DFT results

[HSE06] Fe4IrAl5, slab cut parallel to the (110) plane, about 8 Å thick, with Zn for the outermost Al (remark: doubtful): work function Φ = 4.56 eV